Calculated properties

AgRu2Y4, thin (0001)-oriented layer, thickness ≈ 8 Å, indices referred to the ordered cell | DFT-PBEsol | calculated band gap: 0.0 eV
beta-gallium nitride | DD-RSH-CAM | calculated band gap: 3.4 eV; vs experimental value: band gap 3.23 eV (cubic, 300 K)
PbSnSTe (space group Cm), (010) surface, 8.6 Å film | HISS | calculated band gap: 1.4 eV
PdRh2 (space group I4/mmm), (100) slab, film 4.0 angstroms in thickness | hybrid DFT (HSE06) | calculated band gap: 0.0 eV
BeCdMg4S3Te3 (space group Cm) | r2SCAN50 | calculated band gap: 5.1 eV
Ga2In3P2As3 (space group Cm) | HISS | calculated band gap: 1.3 eV
Sc5S6 (space group C2/m), (010) slab, film 10.9 angstroms in thickness | vdW-DF3-opt2 | calculated band gap: 0.0 eV
RuSrGe3 (space group I4mm), (100) slab, film 13.3 angstroms in thickness | r2SCAN+SOC | calculated band gap: 0.0 eV
CaZrO3 (calcium zirconate) (space group R3c), (11-20) slab, film 11.3 angstroms in thickness | DFT-PBEsol | calculated band gap: 3.9 eV
ZnTi2Ge3, thin (110)-oriented layer, about 8 Å thick, orientation given in the ordered crystal's axes, with hafnium in place of the outermost titanium | hybrid DFT (HSE06) | calculated band gap: 0.0 eV
AgAu8Pd2 (space group C2/m), (001) slab, film 12.3 angstroms in thickness | HISS | calculated band gap: 0.0 eV
V2Hf2C3 (space group C2/m), (001) slab, film 14.9 angstroms in thickness | HISS | calculated band gap: 0.0 eV
AlAgZr2 (space group I4/mmm), (100) slab, film 8.6 angstroms in thickness | DFT-PBEsol | calculated band gap: 0.0 eV
Zr5Sc4 (space group I4/mmm), (100) slab, film 9.5 angstroms in thickness | hybrid DFT (HSE06) | calculated band gap: 0.0 eV
GaBa (space group I4/mmm), (100) slab, film 7.3 angstroms in thickness | r2SCAN+D4+SOC | calculated band gap: 0.0 eV
AlZnAgSc (space group F-43m) | hybrid DFT (HSE06) | calculated band gap: 0.0 eV